Simulation summary

According to HSE06 ΔSCF on r²SCAN geometries, an In atom (neighbours O at 2.09, 2.12, 2.20 and 2.27 Å; H at 1.82 Å; nearest metal Zn at 3.02 Å; 1.82 Å from the defect) at interstitial H (charge -1; as H on metal; nearest metals In at 1.8 Å, In at 2.0 Å, Ga at 2.7 Å, Zn at 2.7 Å and Zn at 3.0 Å) in amorphous InGaZnO4 (remark: not checked against measurements; a learned potential made the glass; usually not the lowest form at this charge; includes a lasting rearrangement of the glass; without the cell's charged background, about 0.2 eV higher per unit of positive charge) has an In 3d XPS binding energy shift vs. the mean over In atoms in the defect-free film of 0.18 eV.